First-principles data

Formula; Space group; Case; Functional; Remark; Result; experiment
GaAlPAs; #25; uniaxially strained by -0.8% along [010]; rSCAN; -; "hole mass (harmonic mean over directions) 0.248 m_e; energy relative to the unstrained cell 0.580 meV/atom; uniaxial stress, positive in tension -1.073 GPa"; -
siderite (FeCO3); #167; at the lattice parameters of MgCO3; DFT-PBEsol; -; "density of states within about 0.2 eV of the Fermi level 0.918 states/eV per atom; spin polarisation near the Fermi level -100 %; largest spin moment on one atom 3.385 μB"; unstrained FeCO3 (calcite type, R-3c): ordered moment = 5 μB (for Fe, neutron diffraction)
Cd5ZnTe6 (cadmium zinc telluride); #156; +0.75% equibiaxial strain in (11-20); DFT-PBEsol; -; calculated smallest direct gap 0.621 eV; -
zinc blende SnSi; -; -3% equibiaxial strain in (111); PBE+D3; -; "energy relative to the unstrained cell 22.29 meV/atom; mean in-plane stress, positive in tension -4.477 GPa"; -
HfZrS2Se2; #156; -; DFT (LDA); doubtful: the gap is so narrow that the bands may be inverted; hole mass (harmonic mean over directions) 0.451 m_e; -
InGaS3; R3c; -; revPBE+D3(BJ); doubtful: it includes the strain energy of another functional's geometry; formation energy -0.73 eV/atom; -
SnCSi6; #160; -; DFT-PBE; -; volume 19.1 Å³/atom; -
Ta2Se3 (tantalum selenide); #11; -; DFT-PBE; -; formation energy -0.74 eV/atom; -